| compound | symmetry | system | theory | remark | result | experiment |
|---|---|---|---|---|---|---|
| zinc cadmium tin oxide (ZnCd3Sn2O8) | Pm, no. 6 | - | GGA-PBEsol | - | density 7.470 g/cm³; mean distance to the nearest neighbour 2.106 Å; lattice constant a 5.449 Å; lattice constant b 3.164 Å; lattice constant c 9.904 Å; β of the conventional cell 90.15 ° | - |
| TiW5 intermetallic | Cmmm, no. 65 | (010) facet, 13.5 Å film | GGA-PBE | - | density of states within about 0.2 eV of the Fermi level 0.649 states/eV per atom | - |
| wurtzite CdTe | P63mc | (10-10) surface, 16.2 Å film | HSE06 hybrid DFT | - | electron affinity 3.95 eV | CdTe (zinc blende, F-43m): electron affinity = 4.28 eV (300 K) |
| Zr3Al intermetallic | - | slab model of the (111) surface, about 8 Å thick, with Tl for the outermost Al | GGA-PBE | - | mean distance to the nearest neighbour 3.006 Å; height between the outermost atoms 5.754 Å; distance from a replaced site to the nearest atom of the rest of the film 3.133 Å | - |
| Cd6S4TeSe | Cm, no. 8 | - | HSE06 hybrid DFT | - | theoretical band gap 0.00 eV | - |
| Al2In6Sb7As | Cm, no. 8 | - | LAK | - | theoretical band gap 0.79 eV | - |
| cobalt silicide (CoSi) | - | slab model of the (001) surface, about 9 Å thick, with Ru for the outermost Co | GGA-PBEsol | - | work function 4.49 eV | - |
| cesium lithium gold sulfide (CsLi2AuS2) | C2/m, no. 12 | - | DFT-LDA | doubtful: it includes the strain energy of another functional's geometry | energy of mixing from CsLi3S2 and CsAu3S2 in the P-3m1 structure -73.80 meV/atom | - |
| Al2Ni intermetallic | P-3m1, no. 164 | (11-20) facet, 9.7 Å film | GGA-PBE | - | work function 4.22 eV | - |
| rock-salt TiN(001) | - | 10.5 Å film | GGA-PBE | - | density of states within about 0.2 eV of the Fermi level 0.414 states/eV per atom | - |
| scandium yttrium aluminum nitride (ScYAlN3) | Cc, no. 9 | - | PET-OMAD-S (machine-learned potential) | - | bulk modulus 145 GPa | - |
| tungsten niobium oxide (WNbO4) | Cmmm, no. 65 | (010) facet, 10.6 Å film | optB88-vdW | doubtful: it includes the strain energy of another functional's geometry | surface energy 1.58 J/m² | - |